Simulation summary

tetragonal Ga$_{5}$CoTi (#123) by PBEsol → mean density of states in a window of roughly ±0.2 eV centred on E$_{F}$ 0.418 states/eV per atom
monoclinic MoTi$_{3}$Si$_{4}$ (#6), +3% uniaxial strain parallel to [010] by r2SCAN → mean density of states in a window of roughly ±0.2 eV centred on E$_{F}$ 0.616 states/eV per atom
tetragonal W$_{3}$Nb (#123), sheared by +4.5% between the [100] and [001] axes by PBE → mean density of states in a window of roughly ±0.2 eV centred on E$_{F}$ 0.390 states/eV per atom, average v$_{F}$ 7.902 10⁵ m/s
orthorhombic P (#64), +0.5% isotropic strain within the (010) plane by TPSS → mean density of states in a window of roughly ±0.2 eV centred on E$_{F}$ 0.035 states/eV per atom
tetragonal SnPbCu$_{2}$Te$_{4}$ (#82) by LDA → mean density of states in a window of roughly ±0.2 eV centred on E$_{F}$ 0.478 states/eV per atom
Y$_{2}$C$_{2}$IBr, free-standing 2D crystal by r2SCAN → mean density of states in a window of roughly ±0.2 eV centred on E$_{F}$ 0.307 states/eV per atom
cubic In$_{4}$CN$_{3}$ (#221), at the lattice parameters of Hf$_{4}$CN$_{3}$ by SCAN → mean density of states in a window of roughly ±0.2 eV centred on E$_{F}$ 0.272 states/eV per atom
orthorhombic Ta$_{3}$ZrC$_{4}$ (#25) by LDA → mean density of states in a window of roughly ±0.2 eV centred on E$_{F}$ 0.801 states/eV per atom
orthorhombic ordered Si$_{1.5}$Ge$_{0.5}$C (#44), -1% isotropic strain within the (001) plane by MS2 → mean density of states in a window of roughly ±0.2 eV centred on E$_{F}$ 0.121 states/eV per atom
tetragonal VSi$_{2}$ (#139) by PBE → mean density of states in a window of roughly ±0.2 eV centred on E$_{F}$ 0.404 states/eV per atom
tetragonal Ni$_{2}$PtCoFe$_{4}$ (#123) by WC → mean density of states in a window of roughly ±0.2 eV centred on E$_{F}$ 0.941 states/eV per atom, spin polarisation in the vicinity of the Fermi level -18.58 %, largest local spin magnetic moment μ$_{spin}$ 2.593 μB
TaNbSe3Te (P3m1) by r2SCAN+rVV10 → mean density of states in a window of roughly ±0.2 eV centred on E$_{F}$ 0.872 states/eV per atom